According to harmonic transition-state theory on optB88-vdW//rev-vdW-DF2, the reaction SiH3Cl* → SiH2Cl* + H* on Si-terminated MnP-type RhSi(011) (axes b < a < c) precovered with 10.1 F per nm² (A = 1.58 nm²) (remark: the same calculation in rev-vdW-DF2 missed its lab check on clean surfaces' barriers; the layer has a lower arrangement that the search missed; the saddle has no imaginary mode on a rigid slab; the surface itself rearranges; counts from the reactant's rearranged layer; may include a further rebuilding of the surface; any barrier to entering the layer is left out; the saddle is mainly another motion than the bond's breaking) has a log10 of the reaction probability per collision from the gas (300 °C, if the layer doesn't block it) of -0.1.
At the HSE06 level, interstitial C near the interface of SiO2 on the polar faces of 4H-SiC (model 3) (0.6 Å into the amorphous SiO2 from interface 2, the C face, (000-1), of 4H-SiC against SiO2, bonded to 1 C + 1 O at charge +2, bonded to 1 C + 1 H + 1 O + 1 Si at charge -2) (remark: one site in one model; one charge is only metastable; includes a wider rearrangement of the stack; the defect moves or rebonds away from this site; this method missed its lab check) shows a transition level above valence band of amorphous SiO2 (0/-2) of 5.89 eV and a transition level below conduction band of amorphous SiO2 (0/-2) of 1.58 eV.
At the LC-ωPBE-D3(BJ)/SMD//B3LYP-D4 level, the aqueous cleavage of the Mo-O bond of MoO2(OH)-OMoO2OH (a cluster model of MoO3) by acetic acid (3 further explicit waters, etchant at 1 mol/L, a path on which the metal first binds the new group) (remark: this method missed its lab check; the metal has fewer neighbors than in many solids, so may react far more easily than its film; the metal may hold too few waters; ωB97M-V's barriers on metals are below measured ones; forms with a further bridge, which can be much lower, were left out) shows a Gibbs energy barrier at 25 °C (largest rise from the reactants or any minimum reached first) of 40.7 kJ/mol and a log10 of the Eyring rate per bond in s⁻¹ (25 °C, 1 mol/L of etchant) of 5.7.
At the PBEsol level, a single Ni adatom at a close-packed step of Rh(100) shows an energy at the step's foot relative to the terrace of -0.427 eV.
According to LAK on r2SCAN geometries, an In atom (bonded to 5 O; 2.98 Å from the defect) at an O vacancy holding one H (charge -1; as H on metal; the missing O was bonded to 5 Zn; nearest metals Zn at 1.8 Å, Zn at 1.9 Å, Zn at 2.1 Å, Zn at 2.2 Å and Zn at 2.3 Å) in amorphous In-Zn oxide (In:Zn = 1:2) (remark: such values missed their lab check, which had only other elements; a learned potential made the glass; it may ionize in a larger cell; metals trap two of the electrons, and in HSE06 such forms are almost never as stable as charge +1; the sign means little, as η is near 1) has a quadrupole coupling C_Q of ¹¹⁵In of -115 MHz.
According to rev-vdW-DF2, La on Mo's site in free-standing monolayer 2H-MoSe2 (remark: not checked against measurements) has a formation energy when neutral (from double-hcp La and bcc Mo) of 1.48 eV.
According to HSE06 on r2SCAN geometries, a Ga atom (with a share of the trapped electrons; neighbours O at 1.90, 1.91 and 1.92 Å; nearest metal In at 2.63 Å; 1.53 Å from the defect) at an O vacancy with one H 2.8 Å away (charge -1; as H on metal; the missing O was bonded to 1 In, 1 Ga and 2 Zn; the metals nearest to the vacant site are Ga at 1.5 Å, In at 1.8 Å, Zn at 2.7 Å, Zn at 2.9 Å and Zn at 3.0 Å) in a-InGaZnO (In:Ga:Zn = 3:1:2) (remark: such values missed their lab check; a learned potential made the glass; it may ionize in a larger cell; metals trap two of the electrons, and in HSE06 such forms are almost never as stable as charge +1) has a quadrupole coupling C_Q of ⁷¹Ga of -23.2 MHz and a field-gradient asymmetry η of 0.57.
According to r2SCAN+rVV10//rev-vdW-DF2, H2O* → OH* + H* on Ir(100) (remark: the same calculation in rev-vdW-DF2 missed its lab check) has an activation barrier from the adsorbed reactant of 0.77 eV and an energy of the transition state relative to the gas-phase reactant of 0.05 eV.
According to r2SCAN, Be diffusing by the vacancy mechanism in hexagonal hafnium (P6_3/mmc, hexagonal) (substitutional on the Hf site, paired with V_Hf) has a magnetic moment of Be (in the lowest state) of 0 μB, a relaxation volume (in the lowest state) of -19.3 Å³ and a shortest Be-Hf distance (in the lowest state) of 2.96 Å.
At the ωB97M-V//r2SCAN+rVV10 level, NH2/a-HfO2, clean amorphous surface (adsorbed as the whole molecule, 0.84 per square nanometre) (remark: not checked against measurements; one small patch, and a learned potential made the glass) shows an adsorption energy (negative if bound) of -1.67 eV.
According to LAK on r2SCAN geometries, an In atom (bonded to 5 O; 3.48 Å from the defect) at an O vacancy (charge +2; the missing O was bonded to 2 In and 1 Ga; nearest metals In at 2.3 Å, Ga at 2.3 Å, In at 2.4 Å, Ga at 3.2 Å and In at 3.4 Å) in indium gallium oxide (amorphous, 3 In per 1 Ga) (remark: such values missed their lab check, which had only other elements; a learned potential made the glass; includes a lasting rearrangement of the glass) has a quadrupole coupling C_Q of ¹¹⁵In of -141 MHz.
At the LAK on r2SCAN geometries level, an O atom (bonded to 1 In, 1 Ga and 1 Zn; to 1 In, 1 Ga and 2 Zn without the defect; 2.11 Å from the defect) at an O vacancy (charge +2; the missing O was bonded to 2 Ga and 2 Zn; nearest metals Ga at 1.7 Å, Zn at 2.1 Å, Ga at 2.5 Å, Zn at 2.7 Å and Ga at 3.1 Å) in low-density amorphous InGaZnO4 (4.75 g/cm³) (remark: such values missed their lab check; a learned potential made the glass; includes a lasting rearrangement of the glass; the sign means little, as η is near 1) shows a quadrupole coupling C_Q of ¹⁷O of -3.78 MHz.
According to HSE06 on r2SCAN geometries, a Ga atom (bonded to 4 O; 3.28 Å from the defect) at interstitial H (charge -1; as H on metal; nearest metals Ga at 1.6 Å, Ga at 3.3 Å, Ga at 3.4 Å, Ga at 3.5 Å and Ga at 3.5 Å) in gallium zinc oxide (amorphous, 2 Ga per 1 Zn) (remark: such values missed their lab check; a learned potential made the glass; usually not the lowest form at this charge) has a quadrupole coupling C_Q of ⁷¹Ga of 20.1 MHz.
According to PBEsol ΔSCF on r2SCAN+rVV10 geometries, a C atom (in a molecule with no bond to the surface; bonded to 2 H, N and C; one of 2 alike) of intact adsorbed HNEt2 on amorphous SiO2 surface with OH at an areal density of 4.1 nm⁻² (areal coverage of 0.69 per square nanometer) (remark: its lab check passed, but had no case like this; one small patch, and a learned potential made the glass; the surface is metastable, as it has a lower form; at best metastable, as a reacted form is lower) has a core-level C 1s binding energy (from the vacuum level of the adsorbate-free surface, calibrated to one measured line) of 291.11 eV.
At the RPBE on rescaled r2SCAN geometries level, Ar trapped at a vacancy of Ta in TaN (P-6m2) (Ar next to 6 N and 8 Ta) (remark: not checked against measurements; the small cell strains the interstitial, raising its energy; a lower, broken-up form of the interstitial isn't counted) shows a binding energy of interstitial Ar to the vacancy (positive if they attract, without zero-point energy) of 9.73 eV and a binding energy of interstitial Ar to the vacancy (positive if they attract, with zero-point energy from r2SCAN) of 9.75 eV.
At the transition-state theory on r2SCAN+rVV10 level, the reaction O-H* + Si2Cl6 → O-Si(SiCl3)Cl2* + HCl (first ligand exchange; SiCl3 = trichlorosilyl) on GaN(0001), with OH on three in four of the top Ga atoms and H2O on the rest (1.05 nm² cell) (remark: this method missed its lab check on barriers; the polar slab has an unscreened field) shows a log10 of the rate of crossing the barrier in s⁻¹ (from the gas at 1 Torr, per free site, 100 °C) of -2.1, a log10 of the rate of crossing the barrier in s⁻¹ (from the gas at 1 Torr, per free site, 200 °C) of -1.8, a log10 of the rate of crossing the barrier in s⁻¹ (from the gas at 1 Torr, per free site, 300 °C) of -1.5 and a log10 of the rate of crossing the barrier in s⁻¹ (from the gas at 1 Torr, per free site, 400 °C) of -1.3.
According to DD-PBE0 on r2SCAN geometries, an added Ni atom in a-SiOCN (11% H) (cell average, taking the minimum-energy configuration from each cell) (remark: not checked against measurements; the glass is a bond-switching model; this method may prefer other sites) has a transition level above valence band (0/-1) of 4.98 eV.
According to LAK on r2SCAN geometries, an O atom (bonded to 3 Ga; to 2 Ga without the defect; 3.34 Å from the defect) at an O vacancy (charge +2; the missing O was bonded to 3 Ga; nearest metals Ga at 2.0 Å, Ga at 2.2 Å, Ga at 2.6 Å, Ga at 3.1 Å and Ga at 3.4 Å) in Ga2O3 (amorphous) (remark: such values missed their lab check; a learned potential made the glass) has a quadrupole coupling C_Q of ¹⁷O of 4.37 MHz.
At the ωB97X-D3(BJ) level, the reactant complex of the gas-phase protolysis ZrCl4 + HN(CH3)2 → Zr(N(CH3)2)Cl3 + HCl (singlet) shows an entropy at 298 K and 1 bar relative to the separated reactants of -161.8 J/(mol K) and a total Hirshfeld charge on the first reactant's atoms of -0.23 e.
At the optB88-vdW//rev-vdW-DF2 level, the reaction Cu(C2H4)* → Cu* + C2H4* on Al/Cu-terminated η2-CuAl(001) (axes b < c < a) (remark: the same calculation in rev-vdW-DF2 missed its lab check) shows an activation barrier from the adsorbed reactant of 0.47 eV.
At the HSE06 level, Tc on Si's site in zinc-blende SiGe (F-43m) (an ordered alloy, in its lowest form at each charge) (remark: not checked against measurements) shows a lowest principal value of the elastic dipole (positive if it expands the crystal) (charge 0) of 1.0 eV, a middle principal value of the elastic dipole (positive if it expands the crystal) (charge 0) of 1.0 eV and a highest principal value of the elastic dipole (positive if it expands the crystal) (charge 0) of 2.1 eV.
According to r2SCAN, an In atom (bonded to 5 O and 1 H; to 6 O without the defect; 1.96 Å from the defect) at an O vacancy with one H 3.3 Å away (charge -1; as H on metal; the missing O was bonded to 3 In; the metals nearest to the vacant site are In at 1.4 Å, In at 1.9 Å, In at 2.3 Å, In at 3.1 Å and In at 3.8 Å) in amorphous In2O3 (remark: such values missed their lab check, which had only other elements; a learned potential made the glass; metals trap two of the electrons, and in HSE06 such forms are almost never as stable as charge +1) has a quadrupole coupling C_Q of ¹¹⁵In of 293 MHz and a field-gradient asymmetry η of 0.38.
According to RPBE//rev-vdW-DF2, ZrI4* + AlH2* → AlH2I* + ZrI3* on the Al-terminated (110) surface of D0₂₃ ZrAl3 has an activation barrier from the separately adsorbed reactants of 0.99 eV.
According to LAK on r2SCAN geometries, an In atom (bonded to 6 O; 3.84 Å from the defect) at interstitial H (charge -1; as a hydroxyl; nearest metals In at 2.6 Å, In at 2.8 Å, In at 2.8 Å, In at 2.8 Å and Ga at 2.8 Å) in indium gallium oxide (amorphous, 2 In per 1 Ga) (remark: such values missed their lab check, which had only other elements; a learned potential made the glass; metals trap two of the electrons, and in HSE06 such forms are almost never as stable as charge +1; includes a lasting rearrangement of the glass) has a quadrupole coupling C_Q of ¹¹⁵In of -282 MHz.